Compound	Symmetry	Theory	Remark	Reciprocal of the direction-averaged inverse hole effective mass [mₑ]
monoclinic HfZrCl8	P2, #3	optB88-vdW	doubtful	1.895